First-principles data

Hf4ZnInC2 in P-6m2 was studied in r²SCAN, where its DOS(EF) (with SOC) equals 0.42 per eV per atom. Within r²SCAN, Ca2Pt2Sb in C2/c is found to have a DOS(EF) (with SOC) of 0.40 per eV per atom.